DFT results

## Al2Ca3P4 (space group Pnnm)
DFT-r2SCAN results
Fröhlich α (electrons): 0.836
E_b (electron polaron): 33 meV
electron effective mass including polaronic renormalisation: 0.43 m_0
Fröhlich polaron coupling constant for holes: 0.975
E_b (hole polaron): 38 meV
h⁺ polaron eff. mass: 0.61 m_0

## Al2Ge2O7 (space group P21/c)
DFT-r2SCAN results
Fröhlich α (electrons): 2.21
E_b (electron polaron): 145 meV
electron effective mass including polaronic renormalisation: 0.61 m_0
averaged LO-phonon energy E_LO: 64 meV